{"compound": "Sn2U", "space_group": "Cmmm", "method": "DFT (PBEsol)", "volume [Å³ per atom]": 24.0}
{"compound": "ZrTi2S3Se3", "space_group": "Cm", "method": "HSE06+D3(BJ)", "theoretical smallest direct gap [eV]": 0.715}
{"compound": "SnSSe", "space_group": "P63mc", "system": "biaxially strained by +3% in the (0001) plane", "method": "r²SCAN+D3(BJ)", "volume [Å³ per atom]": 25.6}
{"compound": "C4H12Br6O4Ta2", "space_group": "P-1", "system": "at 1 GPa", "method": "DFT-LDA", "remark": "doubtful", "electron effective mass [electron masses]": 5.61}
{"compound": "ordered Cs0.5K0.5PbAs", "space_group": "P3m1", "method": "rSCAN", "electron effective mass [electron masses]": 0.49}
{"compound": "Ag2AuPt", "space_group": "R-3m", "method": "DFT (r2SCAN)", "volume [Å³ per atom]": 16.7}
{"compound": "C10H6B2F4N4", "space_group": "C2/m", "method": "HISS", "electron effective mass [electron masses]": 3.11}
{"compound": "PtLa4SeS2", "space_group": "Imma", "system": "Imma ordered phase, 46% dissimilar pairs", "method": "hybrid DFT (HSE06)", "remark": "doubtful: it includes the strain energy of another functional's geometry", "formation energy [eV per atom]": -2.01}